Calculated properties

Formula	Space group	Theory	Heat of formation [eV per atom]
triclinic LuHf2TaO8	P1	r2SCANh	-3.6